Simulation summary

## corundum (Al2O3), La replacing Al adjacent to Si replacing Al, charge state -1, C1 symmetry
DFT-r2SCAN results
average distance between the defect Si atom and 3 neighboring O atoms: 1.702 Å
net integrated spin magnetization: 0 μB